Computed values

r2SCAN predicts that Cd4HgSeTe4 (I-4m2) has a hole effective mass (harmonic mean over directions) of 0.160 m_e.
rVV10 gives SiBiSe3 (R-3) a hole effective mass (harmonic mean over directions) of 0.267 m_e, a G_VRH of 14.54 GPa, a VRH-averaged elastic modulus E of 37.51 GPa, a stiffness matrix element C11 of 73.25 GPa and a stiffness matrix element C12 of 27.71 GPa.
r2SCAN gives CuKCs₄O₂S (P4/mmm) (remark: doubtful) a hole effective mass (harmonic mean over directions) of 2.284 m_e.
BLYP predicts that MgRb₂I₄ (I4/mmm) has a hole effective mass (harmonic mean over directions) of 1.676 m_e, a G_VRH of 4.36 GPa, a VRH-averaged elastic modulus E of 11.37 GPa, a stiffness matrix element C11 of 15.67 GPa and a stiffness matrix element C12 of 4.24 GPa.
LDA gives Zn2InGa3O8 (R-3m) (remark: doubtful) a hole effective mass (harmonic mean over directions) of 2.872 m_e.
vdW-DF3-opt1 predicts that AlB₂N₂P (I4̄m2) has a hole effective mass (harmonic mean over directions) of 0.396 m_e.
vdW-DF-C09 predicts that CdGe₂I₆ (C2/m) has a hole effective mass (harmonic mean over directions) of 0.878 m_e.
vdW-DF gives Cs2Li2SeTe (P4mm) a hole effective mass (harmonic mean over directions) of 0.918 m_e.
r2SCAN predicts that RbCa2O6At (R-3) (remark: doubtful) has a hole effective mass (harmonic mean over directions) of 4.595 m_e.
MGGAC predicts that NaN₃ (sodium azide) (I4/mcm) has a hole effective mass (harmonic mean over directions) of 1.506 m_e.
PBEsol gives Cd₂Rb₂F₄BrCl (I4mm) (remark: doubtful) a hole effective mass (harmonic mean over directions) of 2.987 m_e.
optPBE-vdW gives ScNbO4 (C2/c) (remark: doubtful) a hole effective mass (harmonic mean over directions) of 2.445 m_e.
r2SCAN predicts that Ca₂Li₂PAs (P6̄m2) has a hole effective mass (harmonic mean over directions) of 0.277 m_e.
EV93 predicts that Mg3Zn2Se5 (I-4m2) has a hole effective mass (harmonic mean over directions) of 0.510 m_e.
TASK predicts that Rb₃Br₂Cl (Cmcm) has a hole effective mass (harmonic mean over directions) of 2.408 m_e.
mTASK predicts that Na3ScP2O8 (C2/m) has a hole effective mass (harmonic mean over directions) of 3.211 m_e.
LDA gives Mg7Se6Te (R3m) a hole effective mass (harmonic mean over directions) of 0.459 m_e.
PBEsol predicts that CaBa4Se3S2 (Cm) has a hole effective mass (harmonic mean over directions) of 0.491 m_e.
PBEsol gives InB₄PAs₄ (I4̄) a hole effective mass (harmonic mean over directions) of 0.281 m_e, a G_VRH of 91.37 GPa, a VRH-averaged elastic modulus E of 217.8 GPa, a stiffness matrix element C11 of 221.8 GPa, a stiffness matrix element C12 of 58.29 GPa and a stiffness matrix element C13 of 69.43 GPa.
BEEF-vdW gives Rh₄S₃OCl₄ (P3m1) (remark: doubtful: it relaxed to a cell whose proportions differ from the given one's by over 8%) a hole effective mass (harmonic mean over directions) of 2.537 m_e.
r2SCAN predicts that Zr₂N₂O (I4/mmm) (remark: doubtful) has a hole effective mass (harmonic mean over directions) of 0.752 m_e.
rev-vdW-DF2 gives Ca₅SeS₃Te (Cm) a hole effective mass (harmonic mean over directions) of 0.480 m_e.
r2SCAN predicts that AlGa₂P₂As (Imm2) has a hole effective mass (harmonic mean over directions) of 0.281 m_e.
rev-vdW-DF2 gives rosiaite-type calcium metaantimonate (-4.5% (0001) biaxial strain) (remark: doubtful) a hole effective mass (harmonic mean over directions) of 2.321 m_e.
PBEsol gives Y₂InScN₄ (Cm) a hole effective mass (harmonic mean over directions) of 0.598 m_e, a G_VRH of 103.3 GPa, a VRH-averaged elastic modulus E of 259.0 GPa, a polycrystalline Poisson's ratio ν (Hill average) of 0.253 and a longitudinal sound speed in the polycrystalline material of 7.084 km s⁻¹.
r2SCAN predicts that CuY3N2S2 (P-4m2) has a hole effective mass (harmonic mean over directions) of 1.031 m_e.
LDA predicts that GaBiO₂S (P4mm) has a hole effective mass (harmonic mean over directions) of 0.659 m_e, a G_VRH of 46.63 GPa, a VRH-averaged elastic modulus E of 123.2 GPa, a stiffness matrix element C11 of 195.2 GPa and a stiffness matrix element C12 of 130.8 GPa.
r2SCAN predicts that TlRbI₂O₆ (Pm) has a hole effective mass (harmonic mean over directions) of 0.885 m_e.
PBEsol+U+SOC gives GdHBr2 (P63/mmc) a hole effective mass (harmonic mean over directions) of 0.845 m_e, a maximum spin magnetic moment on a single atom of 6.834 μ_B and a largest orbital moment magnitude on any atom of 0.007 μ_B.
PBEsol gives AlGaPbSe₄ (P4/nbm) a hole effective mass (harmonic mean over directions) of 0.363 m_e, a G_VRH of 20.41 GPa, a VRH-averaged elastic modulus E of 51.92 GPa, a stiffness matrix element C11 of 55.78 GPa and a stiffness matrix element C12 of 28.25 GPa.
r2SCAN+D4 gives Ag₂RbH₃ (Immm) a hole effective mass (harmonic mean over directions) of 0.446 m_e.
r2SCAN gives SnCaN₂ (I4̄2d) a hole effective mass (harmonic mean over directions) of 0.802 m_e.